First-principles data

We ran HSE06 on r²SCAN geometries on an In atom (neighbours O at 2.04, 2.14, 2.19 and 2.19 Å; nearest metal Zn at 3.13 Å; 1.96 Å from the defect) with the most spin in its sphere at an O vacancy (charge +1; the missing O was bonded to 3 In and 1 Zn; nearest metals Zn at 1.8 Å, In at 2.0 Å, In at 2.3 Å, In at 2.5 Å and Ga at 3.6 Å) in amorphous InGaZnO$_{4}$ (remark: not checked against measurements; a learned potential made the glass; this method's Ga and In couplings were 30 to 70% too small in two measured radicals; the isotropic part lacks core polarization; this form is never the stable one in HSE06) and found that its ¹¹⁵In isotropic hyperfine coupling constant is 1150 MHz, its ¹¹⁵In hyperfine coupling tensor principal component (smallest in magnitude) is 1101 MHz, its A$_{mid}$(¹¹⁵In) (hyperfine principal value of intermediate magnitude) is 1103 MHz and its ¹¹⁵In hyperfine coupling tensor principal component (largest in magnitude) is 1246 MHz.
We ran r²SCAN on TiN (titanium(III) nitride) in Fm-3m (under uniaxial compression along [110], all other stress components relaxed) and found that its strain energy at 12% compressive strain is 249.3 meV/atom, its strain energy at 14% compressive strain is 352.0 meV/atom, its strain energy at 16% compressive strain is 474.4 meV/atom and its strain energy at 18% compressive strain is 614.2 meV/atom.